At the DFT-r2SCAN level, the (100) surface of TaW5 (Cmmm) shows a surface energy of 3.45 J/m².

At the DFT-r2SCAN level, the (331̄) surface of Be₂CaSe₃ (Cc) shows a surface energy of 0.41 J/m².

At the r²SCAN+rVV10 level, the (101) surface of MoIn₂O₆ (P4₂/mnm) shows a surface energy of 1.09 J/m².

At the DFT-r2SCAN level, the (110) surface of CdHg₂Te₂Se (Cmc2₁) shows a surface energy of 0.15 J/m².

According to r²SCAN+rVV10, the (001) surface of ZnDy₂S₄ (Pnma) has a surface energy of 0.89 J/m².

At the DFT-r2SCAN level, the (131) surface of strontium lutetium oxide (SrLu₂O₄) (Cmcm) shows a surface energy of 1.19 J/m².

According to r²SCAN+rVV10, the (010) surface of Mg2AsN3 (Cmc21) has a surface energy of 1.68 J/m².

At the DFT-r2SCAN level, the (101̄) surface of ZrLu₂O₅ (C2/c) shows a surface energy of 1.28 J/m².